Computed values

Task: estimate the Boltzmann equation in r2SCAN, with Hg's mass set to 65.4 result for the copper mercury aluminum telluride CuHg2AlTe4 (I-4) (temperature: 300, grain: 20, mass of: Hg, mass: 65.4).
Answer: average lattice thermal conductivity at 300 K for a grain size of 20 nm (BTE, r2SCAN, atomic mass of one element modified) 0.79 W/mK

Q: What does Boltzmann equation in r2SCAN, with Hf's mass set to 89 give for scheelite hafnium germanate (temperature: 300, grain: 20, mass of: Hf, mass: 89.0)?
A: The average lattice thermal conductivity at 300 K for a grain size of 20 nm (BTE, r2SCAN, atomic mass of one element modified) is 6.00 W/mK.

Q: What does Boltzmann equation in r2SCAN, with Li's mass set to 20 give for Li2CN2 (lithium carbodiimide) (I4/mmm) (temperature: 300, grain: 20, mass of: Li, mass: 20.0)?
A: The average lattice thermal conductivity at 300 K for a grain size of 20 nm (BTE, r2SCAN, atomic mass of one element modified) is 6.12 W/mK.

Task: estimate the Boltzmann equation in r2SCAN, with Na's mass set to 133 result for Na4GeO4 (sodium orthogermanate) (P-1) (temperature: 300, grain: 20, mass of: Na, mass: 133.0).
Answer: average lattice thermal conductivity at 300 K for a grain size of 20 nm (BTE, r2SCAN, atomic mass of one element modified) 1.04 W/mK

Task: estimate the Boltzmann equation in r2SCAN, with Hg's mass set to 65.4 result for ordered Mg0.5Hg0.5Se (I-42d) (temperature: 300, grain: 20, mass of: Hg, mass: 65.4).
Answer: average lattice thermal conductivity at 300 K for a grain size of 20 nm (BTE, r2SCAN, atomic mass of one element modified) 0.75 W/mK

Q: What does Boltzmann equation in r2SCAN, with Hf's mass set to 118.7 give for the calcium hafnium oxide Ca3Hf2O7 (Cmc21) (temperature: 300, grain: 20, mass of: Hf, mass: 118.7)?
A: The average lattice thermal conductivity at 300 K for a grain size of 20 nm (BTE, r2SCAN, atomic mass of one element modified) is 2.14 W/mK.

Q: What does Boltzmann equation in r2SCAN, with Te's mass set to 72.6 give for Ga2GeTe (I-42d) (temperature: 300, grain: 20, mass of: Te, mass: 72.6)?
A: The average lattice thermal conductivity at 300 K for a grain size of 20 nm (BTE, r2SCAN, atomic mass of one element modified) is 2.72 W/mK.

Task: estimate the Boltzmann equation in r2SCAN, with Be's mass set to 72.6 result for BeCdGe2As4 (I-4) (temperature: 300, grain: 20, mass of: Be, mass: 72.6).
Answer: average lattice thermal conductivity at 300 K for a grain size of 20 nm (BTE, r2SCAN, atomic mass of one element modified) 2.68 W/mK

Task: estimate the Boltzmann equation in r2SCAN+rVV10, with S's mass set to 127.6 result for Mg2TeS (R3m) (temperature: 300, grain: 20, mass of: S, mass: 127.6).
Answer: average lattice thermal conductivity at 300 K for a grain size of 20 nm (BTE, r2SCAN, atomic mass of one element modified) 3.25 W/mK

Q: What does Boltzmann equation in r2SCAN, with Ag's mass set to 63.5 give for Ag2ZnSnS4 (AZTS) (I-42m) (temperature: 300, grain: 20, mass of: Ag, mass: 63.5)?
A: The average lattice thermal conductivity at 300 K for a grain size of 20 nm (BTE, r2SCAN, atomic mass of one element modified) is 0.87 W/mK.

Task: estimate the Boltzmann equation in r2SCAN, with Be's mass set to 24.3 result for the magnesium beryllium arsenide MgBe2As2 (P-3m1) (temperature: 300, grain: 20, mass of: Be, mass: 24.3).
Answer: average lattice thermal conductivity at 300 K for a grain size of 20 nm (BTE, r2SCAN, atomic mass of one element modified) 4.23 W/mK

Q: What does Boltzmann equation in r2SCAN, with S's mass set to 16 give for tetragonal zirconium oxide sulfide (temperature: 300, grain: 20, mass of: S, mass: 16.0)?
A: The average lattice thermal conductivity at 300 K for a grain size of 20 nm (BTE, r2SCAN, atomic mass of one element modified) is 6.95 W/mK.

Q: What does Boltzmann equation in r2SCAN, with Po's mass set to 127.6 give for zincblende beryllium polonide (temperature: 300, grain: 20, mass of: Po, mass: 127.6)?
A: The average lattice thermal conductivity at 300 K for a grain size of 20 nm (BTE, r2SCAN, atomic mass of one element modified) is 7.81 W/mK.

Task: estimate the Boltzmann equation in r2SCAN, with As's mass set to 28.1 result for chernovite (yttrium orthoarsenate) (temperature: 300, grain: 20, mass of: As, mass: 28.1).
Answer: average lattice thermal conductivity at 300 K for a grain size of 20 nm (BTE, r2SCAN, atomic mass of one element modified) 4.92 W/mK

Q: What does Boltzmann equation in r2SCAN, with Ga's mass set to 26 give for MgGa2SiN4 (Pmn21) (temperature: 300, grain: 20, mass of: Ga, mass: 26.0)?
A: The average lattice thermal conductivity at 300 K for a grain size of 20 nm (BTE, r2SCAN, atomic mass of one element modified) is 14.40 W/mK.

Q: What does Boltzmann equation in r2SCAN, with F's mass set to 1 give for BaInGeF (P3m1) (temperature: 300, grain: 20, mass of: F, mass: 1.0)?
A: The average lattice thermal conductivity at 300 K for a grain size of 20 nm (BTE, r2SCAN, atomic mass of one element modified) is 1.16 W/mK.

Task: estimate the Boltzmann equation in r2SCAN, with Sc's mass set to 118.7 result for calcite-type scandium orthoborate (temperature: 300, grain: 20, mass of: Sc, mass: 118.7).
Answer: average lattice thermal conductivity at 300 K for a grain size of 20 nm (BTE, r2SCAN, atomic mass of one element modified) 4.54 W/mK

Task: estimate the Boltzmann equation in r2SCAN+rVV10, with Mg's mass set to 112.4 result for ordered Mg0.75Cd0.25Se (P-43m) (temperature: 300, grain: 20, mass of: Mg, mass: 112.4).
Answer: average lattice thermal conductivity at 300 K for a grain size of 20 nm (BTE, r2SCAN, atomic mass of one element modified) 2.30 W/mK

Q: What does Boltzmann equation in r2SCAN, with Ga's mass set to 28.1 give for ZnGa2GeN4 (Pmn21) (temperature: 300, grain: 20, mass of: Ga, mass: 28.1)?
A: The average lattice thermal conductivity at 300 K for a grain size of 20 nm (BTE, r2SCAN, atomic mass of one element modified) is 7.14 W/mK.

Task: estimate the Boltzmann equation in r2SCAN, with Be's mass set to 112.4 result for the cadmium beryllium sulfide Cd3BeS4 (I-42m) (temperature: 300, grain: 20, mass of: Be, mass: 112.4).
Answer: average lattice thermal conductivity at 300 K for a grain size of 20 nm (BTE, r2SCAN, atomic mass of one element modified) 2.09 W/mK

Task: estimate the Boltzmann equation in r2SCAN, with Ca's mass set to 24.3 result for ordered CaSe0.25S0.75 (Pm-3m) (temperature: 300, grain: 20, mass of: Ca, mass: 24.3).
Answer: average lattice thermal conductivity at 300 K for a grain size of 20 nm (BTE, r2SCAN, atomic mass of one element modified) 4.93 W/mK

Q: What does Boltzmann equation in r2SCAN, with S's mass set to 79 give for zincblende zinc(II) sulfide (F-43m) (temperature: 300, grain: 20, mass of: S, mass: 79.0)?
A: The average lattice thermal conductivity at 300 K for a grain size of 20 nm (BTE, r2SCAN, atomic mass of one element modified) is 6.10 W/mK.

Task: estimate the Boltzmann equation in r2SCAN, with Al's mass set to 69.7 result for ZnAl2SnP4 (I-42m) (temperature: 300, grain: 20, mass of: Al, mass: 69.7).
Answer: average lattice thermal conductivity at 300 K for a grain size of 20 nm (BTE, r2SCAN, atomic mass of one element modified) 4.65 W/mK

Q: What does Boltzmann equation in r2SCAN+rVV10, with Ca's mass set to 24.3 give for ilmenite-type calcium tin oxide (temperature: 300, grain: 20, mass of: Ca, mass: 24.3)?
A: The average lattice thermal conductivity at 300 K for a grain size of 20 nm (BTE, r2SCAN, atomic mass of one element modified) is 4.38 W/mK.